compound; theory; remark; result
SrSnO₃/AgTaO₃, pseudomorphic on AgTaO₃(001); a dielectric-dependent hybrid+SOC; this method failed a lab check: barrier for electrons; conduction band offset of AgTaO₃ with respect to SrSnO₃ -0.114 eV
GaAs/Al₀.₃₁₂₅Ga₀.₆₈₇₅As₀.₇₅Sb₀.₂₅, pseudomorphic on GaAs(001); HSE06+SOC; -; "conduction band offset of Al₀.₃₁₂₅Ga₀.₆₈₇₅As₀.₇₅Sb₀.₂₅ with respect to GaAs 0.289 eV; valence band offset of GaAs with respect to Al₀.₃₁₂₅Ga₀.₆₈₇₅As₀.₇₅Sb₀.₂₅ -0.227 eV; theoretical band gap Eg of GaAs 1.30 eV; theoretical band gap Eg of Al₀.₃₁₂₅Ga₀.₆₈₇₅As₀.₇₅Sb₀.₂₅ 1.37 eV"